1. Hf2N2BrI in Pmm2: PET-OMAD-S+D3(BJ) (machine-learned potential) formation energy per atom -1.8 eV atom⁻¹
2. Ni₃N₂ in No. 167: PBEsol lowest optical-branch frequency at the BZ center (negative for an imaginary mode) -85.08 cm⁻¹
3. Co₂Pd₂Ni₃ in No. 8: PBEsol shortest center-to-vertex distance in the Co coordination polyhedron 2.494 Å, d_max from Co to its first coordination shell 2.635 Å
4. Na₂Nb₂Se₃Te in No. 156: MACE-MPA-0 (machine-learned potential) formation energy per atom -0.9 eV atom⁻¹
5. C₆H₂B₂Cl₂O₄ in No. 2: HSE06+D3 (remark: without LO-TO splitting) maximum zone-center phonon frequency (no LO-TO splitting) 3260 cm⁻¹
6. LuInOSe₂ in No. 129: MACE-MPA-0 (machine-learned potential) formation energy per atom -1.8 eV atom⁻¹
7. La₂Ni₄InSi₃ in No. 115, -4.5% uniaxial deformation along [100]: CHGNet 0.3.0 (machine-learned potential) mean atomic volume 17 Å3/atom
8. Ti₃Co₂Au₃ in No. 189, under +1.12% shear between [112̄0] and [0001]: EAM (force field) strain energy 0.285 meV per atom, shear stress τ 0.501 GPa
9. Mn5Pt4Au in P4/mmm: LDA (remark: not the ground state) density of states N(E) averaged over approximately EF ± 0.2 eV 0.591 states/eV per atom, maximum local spin moment 3.914 Bohr magnetons
10. Cu₂HgGeSeTe₃ in No. 8, +2.4% biaxial strain parallel to (001): r²SCAN density of states N(E) averaged over approximately EF ± 0.2 eV 0.058 states/eV per atom, strain energy 5.317 meV per atom, average in-plane normal stress (+ tensile, − compressive) 1.324 GPa
11. Nb3NiO8 in Cm, on the lattice of V3NiO8: HSE06 (remark: doubtful: a control may not isolate what it is meant to, or may not be quite as described) maximum local spin moment 1.547 Bohr magnetons
12. PdPtSi2 in P4mm, +0.5% uniaxial strain along [100]: HSE03 mean atomic volume 14 Å3/atom